Simulation summary

compound, symmetry, theory, result
orthorhombic manganese chromite, "Pnma, #62", r2SCAN+U shifted to the HSE06 gap, index of refraction for a-polarized light (589 nm) 2.23; real part of the refractive index for E ∥ b at 589 nm 2.29; real part of the refractive index for E ∥ c at 589 nm 2.26
rhombohedral sodium iron indium oxide (Na4FeIn3O8), "R-3m, #166", r2SCAN+U shifted to the HSE06 gap, refractive index perpendicular to the c axis at 589 nm 1.98; real part of the refractive index for E ∥ c at 589 nm 1.86
monoclinic Hg2BrF3, "C2/m, #12", r2SCAN+rVV10 shifted to the HSE06 gap, real part of the refractive index for E ∥ b at 589 nm 1.93; refractive index at 589 nm approximately along c* 2.08; refractive index at 589 nm in a direction 9° from the a axis 2.17
rhombohedral gadolinium aluminate, "R-3c, #167", r2SCAN shifted to the HSE06 gap, refractive index perpendicular to the c axis at 589 nm 1.97; real part of the refractive index for E ∥ c at 589 nm 1.93
tetragonal Be2Cm2GeO7, "P-42_1m, #113", r2SCAN shifted to the HSE06 gap, refractive index perpendicular to the c axis at 589 nm 1.95; real part of the refractive index for E ∥ c at 589 nm 1.91
hexagonal potassium nickel trichloride, "P6_3/mmc, #194", r2SCAN+U shifted to the HSE06 gap, refractive index perpendicular to the c axis at 589 nm 1.75; real part of the refractive index for E ∥ c at 589 nm 1.79
monoclinic potassium neptunium plutonium selenide (K3Np2PuSe6), "C2/m, #12", r2SCAN+rVV10 shifted to the HSE06 gap, real part of the refractive index for E ∥ b at 589 nm 2.31; refractive index at 589 nm approximately along c* 2.29; refractive index at 589 nm in a direction 4° from the a axis 2.92
trigonal K3Y(AsO4)2, "P-3m1, #164", r2SCAN shifted to the HSE06 gap, refractive index perpendicular to the c axis at 589 nm 1.67; real part of the refractive index for E ∥ c at 589 nm 1.70